Computed values

compound; symmetry; method; shear modulus [GPa]; Young's modulus [GPa]
ordered Mg0.8Zn0.2O; I4/m; r²SCAN; 120; 293
CuGaSnS4; I-4; r2SCAN+rVV10; 27; 68
Ag2MgSnSe4; P-42m; r²SCAN; 13; 37
CuInSiS4; I-4; r²SCAN; 24; 61
Co5Al6; P-3m1; r²SCAN; 108; 262.3
Sr3Sc2O6; I4/mmm; r²SCAN; 55; 141
C15 HfZn2; Fd-3m; r²SCAN; 76; 189
Zr4SiC3; P63/mmc; r²SCAN; 134; 324
Y2PtZn; P21/m; r²SCAN; 24; 65
ferric oxychloride; Pmmn; r2SCAN+U+rVV10; 28; 70
VCoIr; P63/mmc; r²SCAN; 146; 369
FeZrF6; P-1; r2SCAN+U; 14; 27